DFT results

With MACE-MPA-0 (machine-learned potential), we obtain for a C-for-B substitution in a sheet of boron monoselenide (1 in every 32 substituted) a substitutional energy of 2.00 eV.
Calculations on a Mo-for-Mg substitution (11-fold site) in β′-Mg9Si5 (1 in every 18 substituted) with r²SCAN yield a substitutional energy of 1.66 eV.
Calculations on a Sn-for-Si substitution in Si3Y5 in P63/mcm, hexagonal (1 in every 12 substituted) with r2SCAN+SOC (remark: doubtful: it includes the strain energy of another functional's geometry) yield a substitutional energy of -0.03 eV.
Calculations on In substituting for Ge (site 4 of 4) in Sn5Ge7 in P-4m2 (1 in 14) with r2SCAN+SOC (remark: doubtful: it includes the strain energy of another functional's geometry) yield a substitutional energy of 0.27 eV.
Calculations on Na substituting for Sr (next to 12 Al and 4 Sr) in Sr3CaAl8 in P3m1 (1 in 9) with PET-MAD-S 1.6 (machine-learned potential) yield a substitutional energy of 0.79 eV.
With WC, we obtain for an O-for-N substitution in eta-N2Ti3 in R-3m, rhombohedral (1 in every 14 substituted) (remark: doubtful: it includes the strain energy of another functional's geometry) a substitutional energy of -1.07 eV.
Calculations on a Pt-for-Au substitution in L11 AuCu (1 in every 16 substituted) with PBEsol yield a substitutional energy of -0.26 eV.
Calculations on a Co-for-Nb substitution in Cr3Si-type Nb3Si (1 in every 24 substituted) with PBEsol yield a substitutional energy of -0.05 eV.
Calculations on Pb substituting for Ga in Zr2InGa2 in P4/mbm (1 in 12) with PBEsol yield a substitutional energy of 1.94 eV.
With r2SCAN+D3(BJ)+SOC, we obtain for a Ba-for-Rb substitution in F2Rb in I4/mmm, tetragonal (1 in every 8 substituted) a substitutional energy of -6.52 eV.
Calculations on Se substituting for P in CeRu2P2 in I4/mmm (1 in 10) with r2SCAN+D3(BJ)-ATM yield a substitutional energy of 1.50 eV.
Calculations on an Au-for-Cu substitution (next to 12 Cu) in AgCu4 in I4/mmm, tetragonal (1 in every 20 substituted) with LDA (remark: doubtful: it includes the strain energy of another functional's geometry) yield a substitutional energy of -0.17 eV.
With HSE06, we obtain for a Ge-for-Si substitution in CoRhSi2Sr in I-4m2, tetragonal (1 in every 10 substituted) a substitutional energy of 0.29 eV.
With r²SCAN, we obtain for a Rh-for-Ir substitution in CoGa4Ir2 in R-3m, rhombohedral (1 in every 8 substituted) a substitutional energy of -0.30 eV.
With r2SCAN+SOC, we obtain for an Ir-for-Pt substitution (site 1 of 7) in Al5Pt11 in P2/m, monoclinic (1 in every 22 substituted) (remark: doubtful: it includes the strain energy of another functional's geometry) a substitutional energy of 0.63 eV.
Calculations on a Rh-for-Co substitution in a sheet of AlCl6Co (1 in every 4 substituted) with SCAN+rVV10 (remark: doubtful: it includes the strain energy of another functional's geometry) yield a substitutional energy of 0.20 eV.
Calculations on a Si-for-Bi substitution in Ag4BiSb in F-43m, cubic (1 in every 4 substituted) with PBEsol (remark: doubtful) yield a substitutional energy of 1.08 eV.
With rev-vdW-DF2, we obtain for Cd substituting for In in Mg6RhIn2 in P31m (1 in 12) (remark: doubtful: it includes the strain energy of another functional's geometry) a substitutional energy of 0.10 eV.
With HSE06, we obtain for a Te-for-P substitution (4-fold site) in P3Pd4Sr2 in I-4m2, tetragonal (1 in every 15 substituted) a substitutional energy of 0.21 eV.
Calculations on Pb substituting for Sb (site 3 of 3) in Sb2Se in P-3m1 (1 in 24) with rVV10 yield a substitutional energy of 0.48 eV.
Calculations on a Si-for-As substitution in AsBiTe4Tl2 in P2/m, monoclinic (1 in every 4 substituted) with MACE-MPA-0 (machine-learned potential) yield a substitutional energy of 0.39 eV.
Calculations on a Li-for-Pd substitution (next to 10 Pd and 2 Sn) in Pd5Sn in R32, rhombohedral (1 in every 20 substituted) with PET-OMat-S (machine-learned potential) yield a substitutional energy of -0.79 eV.
With TM, we obtain for a Ca-for-Sn substitution in SnTi3 in Pm-3m, cubic (1 in every 8 substituted) (remark: doubtful: it includes the strain energy of another functional's geometry) a substitutional energy of 3.91 eV.
Calculations on I substituting for Cl in Fr2PtCl6 in Fm-3m (1 in 24) with r²SCAN yield a substitutional energy of 0.67 eV.
Calculations on an Y-for-Hf substitution in half-Heusler HfIrSb (1 in every 16 substituted) with BEEF-vdW (remark: doubtful: it includes the strain energy of another functional's geometry) yield a substitutional energy of 0.12 eV.
Calculations on a P-for-S substitution in Br5Cs2SW in I4mm, tetragonal (1 in every 4 substituted) with HSE06 (remark: doubtful: it includes the strain energy of another functional's geometry) yield a substitutional energy of 1.23 eV.
With r²SCAN, we obtain for an As-for-In substitution in chalcopyrite silver indium selenide in I-42d, tetragonal (1 in every 8 substituted) a substitutional energy of 2.41 eV.
With rev-vdW-DF2, we obtain for a Nb-for-Mo substitution in Cl2H2MoO3 in Pmn21, orthorhombic (1 in every 4 substituted) a substitutional energy of -0.16 eV.
Calculations on C substituting for N (site 1 of 4) in GaAl2N3 in C2/m (1 in 18) with PBEsol yield a substitutional energy of 4.14 eV.
Calculations on a Br-for-I substitution (site 1 of 2) in a sheet of zirconium diiodide (1 in every 24 substituted) with r²SCAN yield a substitutional energy of -0.57 eV.
Calculations on a Sb-for-Te substitution (site 7 of 8) in Mo2NbTe8W in Pm, monoclinic (1 in every 32 substituted) with HSE06+D3(BJ) (remark: doubtful: it includes the strain energy of another functional's geometry) yield a substitutional energy of 0.82 eV.
With MACE-MPA-0 (machine-learned potential), we obtain for a Ga-for-Mn substitution in MnSe4Y2 in I41/amd, tetragonal (1 in every 4 substituted) a substitutional energy of 0.02 eV.